First-principles data

O on P's site in BeSiAsP (Cc) was studied in r²SCAN with HSE06 band edges, where its transition level above valence band (+1/0) equals 1.04 eV, its transition level below conduction band (+1/0) equals 0.67 eV, its transition level above valence band (0/-1) equals 1.25 eV and its transition level below conduction band (0/-1) equals 0.46 eV.

A S–Si defect pair (SO–SiGa) in β-Ga2O3 was studied in hybrid DFT (HSE06) (remark: S_O–Si_Ga(+5) has rearranged away from the named sites; S_O–Si_Ga(+5) may not be converged; the host may rearrange around S_O–Si_Ga(+5)), where its transition level above valence band (+5/+3) equals 0.98 eV and its transition level below conduction band (+5/+3) equals 3.20 eV.